DFT results

Within GGA-PBEsol, the band of the symmetric C-H stretch of CH3 bonded to C (one mode per cell) at the reacting site after the step Hf-O-H* + ZnEt2 → Hf-O-ZnEt* + C2H6 (earlier: HfCl4 binds at O-H and loses Cl as HCl, then H2O replaces the grafted group's Cl with OH, releasing HCl (three times)) on low-cristobalite SiO2(101) (single-silanol coverage: 4.9 nm⁻²) (supercell cross-section 1.6 nm²) (remark: not checked against measurements; another conformer than in r2SCAN+rVV10; the product may have lower forms; rough, from few k-points) is found to have an IR intensity per cell summed over both in-plane directions of 65 km/mol. The band of the umbrella of CH3 bonded to three Ru (one mode per cell) at the reacting site after the step NMe2* → NMe* + CH3* (earlier: NMe2 is adsorbed alone) on bare Ru(0001) surface (supercell cross-section 1.0 nm²) was studied in GGA-PBEsol (remark: not checked against measurements; the product may have lower forms), where its absolute IR intensity A per cell (E-field perpendicular to the surface) equals 20 km/mol. Within GGA-PBEsol, the band of the Si-N stretch of NH2 bonded to Hf and Si (the lower in wavenumber of 2 such; one mode per cell) at the reacting site after the step N-H* + N-HfCl3* → (N)2HfCl2* + HCl (earlier: HfCl4 binds at N-H and loses Cl as HCl) on β-Si3N4(0001) with 6.0 NH2 and 6.0 NH per nm² (1.5 nm² cell) (remark: not checked against measurements; another conformer than in r2SCAN+rVV10; the product may have lower forms; less sure, as it couples to atoms that were held) is found to have an absolute IR intensity A per cell (E-field perpendicular to the surface) of 9.0 km/mol. The band of the bend of OH bonded to Hf and Zr (mixed with the Hf-O stretch of OH bonded to Hf and Zr; the lower in wavenumber of 2 such; one mode per cell) at the reacting site after the step O-H* + HfCl4 → O-HfCl3* + HCl on hydroxylated monoclinic ZrO2(-111), with 4.5 bridging OH per nm² (1.3 nm² cell) was studied in rev-vdW-DF2 (remark: not checked against measurements; the product may have lower forms), where its absolute IR intensity A per cell (E-field perpendicular to the surface) equals 8.5 km/mol. The band of the C-C stretch of CH bonded to two C (mixed with the bend of CH bonded to two C; the highest in wavenumber of 3 such; 2 modes per cell) at the reacting site after the step O-H* + SiPh(OMe)3 → O-SiPh(OMe)2* + MeOH on hydroxyl-terminated α-Al2O3(0001) (15.3 μ-OH/nm²) (supercell cross-section 1.4 nm²) was studied in GGA-PBEsol (remark: not checked against measurements; the product may have lower forms; rough, from few k-points), where its IR intensity per cell summed over both in-plane directions equals 2.9 km/mol. Within rev-vdW-DF2, the band of the symmetric N-C stretch of CH3 bonded to N (2 modes per cell) at the reacting site after the step Si-H* + HfCp(NMe2)3 → Si-Hf(C5H5)(NMe2)2* + HNMe2 on Si(100)-(2×1), with one H on each dimer atom (1.2 nm² cell) (remark: not checked against measurements; the product may have lower forms) is found to have an absolute IR intensity A per cell (E-field perpendicular to the surface) of 5.3 km/mol. The band of the bend of OH bonded to two Hf (the 3rd highest in wavenumber of 4 such; one mode per cell) at the reacting site after the step O-H* + RuCp2 → O-Ru(C5H5)* + CpH on OH-covered monoclinic HfO2(-111) (2.3 terminal OH nm⁻², 2.3 bridging OH nm⁻²) (supercell cross-section 1.3 nm²) was studied in GGA-PBEsol (remark: not checked against measurements; the product may have lower forms; rough, from few k-points), where its IR intensity per cell summed over both in-plane directions equals 110 km/mol. Within GGA-PBEsol, the band of the skeletal bend at CH bonded to two C and Ru (mixed with the antisymmetric Ru-C stretch of CH bonded to two C and Ru; skeletal bend at C bonded to two C, Ir and Ru; the lower in wavenumber of 2 such; 4 modes per cell) at the reacting site after the step RuCp2 → C10H9Ru* + H* (RuCp2 dissociates at a C-H bond of a ring) on Ir(111) + 1/4 ML O (fcc hollows, 2×2) (supercell cross-section 1.0 nm²) (remark: not checked against measurements; the product may have lower forms) is found to have an absolute IR intensity A per cell (E-field perpendicular to the surface) of 2.2 km/mol. Within r2SCAN+rVV10, the band of the bend of NH bonded to C and Si (mixed with the antisymmetric deformation of CH3 bonded to C; the higher in wavenumber of 2 such; one mode per cell) at the reacting site before the step O-H* + O-SiH2(NHtBu)* → (O)2SiH2* + tBuNH2 (earlier: SiH2(NHtBu)2 binds at O-H and loses NHtBu as tBuNH2) on amorphous InGaZnO4 with 6.9 OH per nm² (1.2 nm² cell) (remark: not checked against measurements; one small patch, and a learned potential made the glass) is found to have an absolute IR intensity A per cell (E-field perpendicular to the surface) of 0.1 km/mol. Within GGA-PBEsol, the band of the umbrella of CH3 bonded to C (3 modes per cell) at the reacting site after the step AsH2C(CH3)3(g) → AsHC(CH3)3* + H* (at two bonded surface atoms (bare Al and bare As)) on clean (110) surface of AlAs (supercell cross-section 1.4 nm²) (remark: not checked against measurements; the product may have lower forms) is found to have an absolute IR intensity A per cell (E-field perpendicular to the surface) of 7.5 km/mol. The band of the Ge-H stretch of GeH bonded to three Ge (2 modes per cell) beside the reacting site before the step H2S(g) → SH* + H* (at two bonded surface atoms (bare Ge and bare Ge)) on otherwise hydrogen-covered germanium (110) face (supercell cross-section 1.4 nm²) was studied in GGA-PBEsol (remark: not checked against measurements), where its absolute IR intensity A per cell (E-field perpendicular to the surface) equals 29 km/mol. Within r2SCAN+rVV10, the band of the scissor of SH2 bonded to Zn (3 modes per cell) at the reacting site after the step S-H* + MoO2Cl2 → S-MoO2Cl* + HCl on zinc-blende ZnS(110), with one H2S for each top Zn, a third of them split into SH and H (1.2 nm² cell) (remark: not checked against measurements; the product may have lower forms) is found to have an absolute IR intensity A per cell (E-field perpendicular to the surface) of 1.4 km/mol. Within r2SCAN+rVV10, the band of the antisymmetric C-H stretch of CH3 bonded to N (the highest in wavenumber of 3 such; 2 modes per cell) at the reacting site after the step Hf(NMe2)4 → Hf(NMe2)3* + NMe2* on bare (10-10) facet of GaN (supercell cross-section 1.0 nm²) (remark: not checked against measurements; the product may have lower forms) is found to have an absolute IR intensity A per cell (E-field perpendicular to the surface) of 0.1 km/mol. Within rev-vdW-DF2, the band of the rock of CH3 bonded to Si (the highest in wavenumber of 3 such; 3 modes per cell) at the reacting site after the step SiMe3(NMe2) → SiMe3* + NMe2* on Mo(110) with 0.5 ML O in threefold hollows, (2×1) (supercell cross-section 1.1 nm²) (remark: not checked against measurements; the product may have lower forms) is found to have an absolute IR intensity A per cell (E-field perpendicular to the surface) of 52 km/mol.